Calculated properties

Zr2NbCN2 (space group I4/mmm) | DFT (r2SCAN) | density of states within about 0.4 eV of the Fermi level: 0.302 states/eV per atom
MgMn2P2O8F2 (space group P-1) | DFT (r2SCAN) | calculated widest gap near the Fermi level: 1.056 eV | calculated gap between filled and empty levels: 1.056 eV
Mn4Co3 (space group R-3), Cd_Mn (next to 6 Co and 2 Mn), 1/16 substitution | DFT (PBEsol) (remark: doubtful) | density of states within about 0.4 eV of the Fermi level: 0.797 states/eV per atom | spin polarisation near the Fermi level: 55.52 % | net spin moment of the cell: 47.02 μB | largest spin moment on one atom: 2.735 μB
HfPdAs (space group P-62m), (10-10) surface, 5.7 Å film | hybrid DFT (HSE06) | work function: 3.91 eV